| Crystal | Case | Method | Remark | Result |
|---|---|---|---|---|
| CO adsorbed on Al/Ru-terminated RuAl(110) | - | detailed balance with unit sticking on optB88-vdW//rev-vdW-DF2 | the same calculation in rev-vdW-DF2 missed its lab check on binding energies | log10(k$_{des}$/s⁻¹) at 200 °C -7.1; log10(k$_{des}$/s⁻¹) at 300 °C -3.2; log10(k$_{des}$/s⁻¹) at 400 °C -0.5 |
| Cu(hfac)(vtms) adsorbed on Al/Cu-terminated η2-CuAl(001) (axes b < c < a) | hfac: hexafluoroacetylacetonate, vtms: vinyltrimethylsilane, SiC5H12 | detailed balance with unit sticking on r2SCAN+rVV10//rev-vdW-DF2 | the same calculation in rev-vdW-DF2 missed its lab check on binding energies | log10(k$_{des}$/s⁻¹) at 200 °C -23.0; log10(k$_{des}$/s⁻¹) at 300 °C -15.7; log10(k$_{des}$/s⁻¹) at 400 °C -10.6 |
| surface-bound cyclo-C(CH$_{3}$)CH$_{2}$CH$_{2}$CH$_{2}$CH on Si-terminated, (210)-oriented HfSi (unit cell with b < c < a) | - | detailed balance with unit sticking on rev-vdW-DF2 | this method missed its lab check on binding energies | log10(k$_{des}$/s⁻¹) at 200 °C 7.7; log10(k$_{des}$/s⁻¹) at 300 °C 9.3; log10(k$_{des}$/s⁻¹) at 400 °C 10.3 |
| H$_{2}$O/Ni$_{2}$Al$_{3}$(10$\bar{1}$1) (Al-terminated) | - | detailed balance with unit sticking on optB88-vdW//rev-vdW-DF2 | the same calculation in rev-vdW-DF2 missed its lab check on binding energies | log10(k$_{des}$/s⁻¹) at 200 °C 7.9; log10(k$_{des}$/s⁻¹) at 300 °C 9.1; log10(k$_{des}$/s⁻¹) at 400 °C 9.9 |
| CH2CNH adsorbed on Al-terminated NiAl(100) | - | detailed balance with unit sticking on rev-vdW-DF2 | this method missed its lab check on binding energies | log10(k$_{des}$/s⁻¹) at 200 °C -16.9; log10(k$_{des}$/s⁻¹) at 300 °C -10.8; log10(k$_{des}$/s⁻¹) at 400 °C -6.5 |
| Co(C5H7O2)2 adsorbed on Al/Co-terminated CoAl(110) | acac: acetylacetonate | detailed balance with unit sticking on rev-vdW-DF2 | this method missed its lab check on binding energies; the program warned about an electronic state | log10(k$_{des}$/s⁻¹) at 200 °C -11.8; log10(k$_{des}$/s⁻¹) at 300 °C -5.7; log10(k$_{des}$/s⁻¹) at 400 °C -1.5 |
| Al(N,N'-dimethylacetamidinate)(C$_{2}$H$_{5}$)$_{2}$ fragment on Al/Ir-terminated IrAl(110) | Me-amd: N,N'-dimethylacetamidinate | detailed balance with unit sticking on r2SCAN+rVV10//rev-vdW-DF2 | the same calculation in rev-vdW-DF2 missed its lab check on binding energies | log10(k$_{des}$/s⁻¹) at 300 °C 1.0 |
| C$_{2}$H$_{6}$ on the Sc/Si-terminated ScSi(010) surface (c < a < b setting) | - | detailed balance with unit sticking on optB88-vdW//rev-vdW-DF2 | the same calculation in rev-vdW-DF2 missed its lab check on binding energies | log10(k$_{des}$/s⁻¹) at 200 °C 10.6; log10(k$_{des}$/s⁻¹) at 300 °C 11.2; log10(k$_{des}$/s⁻¹) at 400 °C 11.5 |
| SiHCl$_{3}$ adsorbed at the Si-terminated ZrSi$_{2}$(021) surface, indexed with c < a < b | - | detailed balance with unit sticking on rev-vdW-DF2 | this method missed its lab check on binding energies | log10(k$_{des}$/s⁻¹) at 200 °C 12.3; log10(k$_{des}$/s⁻¹) at 300 °C 12.9; log10(k$_{des}$/s⁻¹) at 400 °C 13.2 |
| Rh(100) with adsorbed CF$_{3}$C(O)CCOH | - | detailed balance with unit sticking on r2SCAN+rVV10//rev-vdW-DF2 | the same calculation in rev-vdW-DF2 missed its lab check on binding energies | log10(k$_{des}$/s⁻¹) at 200 °C -34.6; log10(k$_{des}$/s⁻¹) at 300 °C -25.0; log10(k$_{des}$/s⁻¹) at 400 °C -18.4 |